{"formula": "bismuth oxysulfide", "sg": "P-3m1, No. 164", "case": "biaxial ε∥ = -2%, (0001) plane", "xc": "PBEsol", "remark": "without LO-TO splitting", "highest zone-center phonon [cm-1]": 376}
{"formula": "LiAgAl2S4", "sg": "I-4, No. 82", "xc": "PET-MAD-S 1.6 (machine-learned potential)", "remark": "without LO-TO splitting", "highest zone-center phonon [cm-1]": 433}
{"formula": "CdY2Ag", "sg": "P4/mmm, No. 123", "case": "biaxial ε∥ = -2.4%, (001) plane", "xc": "HSE06", "remark": "without LO-TO splitting", "highest zone-center phonon [cm-1]": 145}
{"formula": "L12 Pt3Ag", "sg": "Pm-3m, No. 221", "case": "[001] axis strained by +1.6%, remaining dimensions unchanged", "xc": "HSE06", "remark": "without LO-TO splitting", "highest zone-center phonon [cm-1]": 196}
{"formula": "GaNbO4", "sg": "C2/m", "xc": "PBEsol", "remark": "without LO-TO splitting", "highest zone-center phonon [cm-1]": 904}
{"formula": "TiCuAl2", "sg": "P4/mmm, No. 123", "xc": "EAM (force field)", "remark": "doubtful: it relaxed to a cell whose proportions differ from the given one's by over 8%; without LO-TO splitting", "highest zone-center phonon [cm-1]": 301}
{"formula": "ordered Si0.1Ge0.9", "sg": "I-4m2, No. 119", "case": "[110] axis strained by +1.6%, remaining dimensions unchanged", "xc": "Tersoff (force field)", "remark": "without LO-TO splitting", "highest zone-center phonon [cm-1]": 425}
{"formula": "AcCuSeO6", "sg": "P312, No. 149", "xc": "SevenNet-l3i5+D3(BJ) (machine-learned potential)", "remark": "without LO-TO splitting", "highest zone-center phonon [cm-1]": 643}